Simulation summary

r²SCAN predicts that Th2Al in I4/mcm has an electric field gradient V_zz at Th of -48.6 ×10²¹ V/m², a η_Q(Th) of 0.35, a Th quadrupolar coupling constant C_Q (absolute value) of 3658 MHz, a highest zero-field quadrupole resonance frequency of the Th nuclei of 1073 MHz, an electric field gradient V_zz at Al of 1.24 ×10²¹ V/m² and a η_Q(Al) of 0.00. r²SCAN gives Ba2Pd6GeBi in C2/m a Ge quadrupolar coupling constant C_Q (absolute value) of 55.4 MHz, a highest zero-field quadrupole resonance frequency of the Ge nuclei of 9.10 MHz, an electric field gradient V_zz at Bi of 18.1 ×10²¹ V/m², a η_Q(Bi) of 0.95, a Bi quadrupolar coupling constant C_Q (absolute value) of 185 MHz and a highest zero-field quadrupole resonance frequency of the Bi nuclei of 28.4 MHz. r²SCAN gives Sc14ZrTi in Amm2 a product of resistivity and electron mean free path along the least favourable axis of 35.0 ×10⁻¹⁶ Ω m² and a transport spin polarisation of 30 %. r²SCAN gives Rb2SrNpO4 in P2/m a Np magnetic moment of 2.57 Bohr magnetons.